Calculated properties

compound; space group; case; method; density of states within about 0.4 eV of the Fermi level [states/eV per atom]
Hg2PBr; R3m; neutral Hg vacancy (3-fold site), 28-atom cell; DFT-PBE; 0.196